Calculated properties

formula, symmetry, case, theory, remark, result
Ga4AlAs3N2, C2, at 12 GPa, HISS, -, theoretical band-gap energy 1.89 eV
NaSr2InI2Br4, P1, at 2 GPa, r²SCAN+D3(BJ), -, average volume per atom 32.7 Å^3/atom
K2SeO4, I4/mmm, in the unit cell of K2TeO4, DFT-PBEsol, -, density of states N(E) averaged over approximately E_F ± 0.2 eV 0.403 states/eV per atom
VSn2S5Se, P3m1, in the unit cell of ZrSn2S5Se, BEEF-vdW, doubtful: it relaxed to a cell whose proportions differ from the given one's by over 8%, density of states N(E) averaged over approximately E_F ± 0.2 eV 0.412 states/eV per atom; spin polarization around the Fermi energy 92.44 %; highest spin magnetic moment among all atomic sites 1.393 μB
Hg3STeSe, P2_1, -, DFT-r2SCAN, -, formation energy per atom -0.21 eV atom⁻¹
lithium thorium tin selenide Li2ThSnSe4, P2/m, -2% equibiaxial strain in (001), DFT-PBEsol, doubtful, mean electronic dielectric constant ε_∞ 9.689; long-wavelength index of refraction (isotropic average) 3.113
BaSrPCl, R3m, -, DFT-PBEsol, -, average volume per atom 31.4 Å^3/atom
AuCuHgGeS4, I-4, -, DFT-r2SCAN, without LO-TO splitting, highest phonon wavenumber at q = 0 (without LO–TO splitting) 354 cm^-1
Ga3AlPBi3, Pmm2, on the lattice of Ga3AlPSb3, PET-OMAD-S (machine-learned potential), -, softest optical mode frequency at q = 0 (negative if unstable) 15.41 cm^-1
niobium vanadium nitride NbVN2, Imm2, "uniaxial strain ∥ [001]: +2.4%, transverse dimensions constant", SevenNet-l3i5 (machine-learned potential), -, elastic strain energy 6.531 meV per atom; uniaxial stress (tension positive) 8.529 GPa
copper thorium antimonide Cu2ThSb2, P-3m1, -, DFT-HSE06, -, formation energy per atom -0.54 eV atom⁻¹
Li2ZnIn2Se4S, Cm, -, DFT-PBEsol, -, average volume per atom 24.3 Å^3/atom
SbSe5, P2/m, -, DFT-r2SCAN, -, ρ_calc 5.616 g/cm3; mean distance to the closest neighbouring atom 2.597 Å; a 5.408 Å; lattice parameter b 3.877 Å; c-axis length 7.308 Å; β (conventional cell) 94.61 degrees
GaPSSe3, P1, -, vdW-DF3-opt1, -, reciprocal of the direction-averaged inverse hole effective mass 0.566 mₑ
tetragonal copper nitroprusside (FeCuC5N6O), -, -, PBEsol+U+SOC, -, highest spin magnetic moment among all atomic sites 0.716 μB; maximum absolute local orbital moment 0.132 μB
Ti2Pt3 intermetallic, C2/m, -, EAM (force field), -, average volume per atom 15.8 Å^3/atom
scandium aluminum nitride ScAlN2, P4/mmm, at 4 GPa, DFT-HSE06, -, theoretical band-gap energy 1.77 eV
rubidium vanadium telluride RbVTe3, C222_1, -, DFT-HSE06, -, softest optical mode frequency at q = 0 (negative if unstable) 22.37 cm^-1
alpha-Ti, P6_3/mmc, -, DFT-r2SCAN, -, resistivity–mean free path product in the basal plane 12.99 10⁻¹⁶ Ω m²; ρ_0 × λ (∥ c) 10.47 10⁻¹⁶ Ω m²
Cd2MnSe3, P63mc, -, DFT-r2SCAN, not the ground state, ρ_calc 5.149 g/cm3; mean distance to the closest neighbouring atom 2.602 Å; a 4.290 Å; c-axis length 20.91 Å; mean Se-site bond distance (CN = 4) 2.624 Å
Sr3N2, R-3c, -, DFT-PBEsol, without LO-TO splitting, highest phonon wavenumber at q = 0 (without LO–TO splitting) 384 cm^-1
TaTiSi2, Amm2, -, DFT-r2SCAN, -, density of states N(E) averaged over approximately E_F ± 0.2 eV 0.527 states/eV per atom; Fermi velocity averaged over the Fermi surface 4.176 10⁵ m/s; orientationally averaged unscreened plasma frequency 4.447 eV; direction-averaged ρλ 12.46 10⁻¹⁶ Ω m²
RbKMgGeO4, I-4, -, DFT-r2SCAN, -, static k value 10.3
Ti2Hf2CN3, Imm2, in the unit cell of Ti2Nb2CN3, DFT-r2SCAN, -, density of states N(E) averaged over approximately E_F ± 0.2 eV 0.301 states/eV per atom